crystal & space group & method & calculated bandgap [eV] \\
\hline
nickel silver antimonide Ni$_6$AgSb & P-6m2 & PBEsol+DMFT & 0.0 \\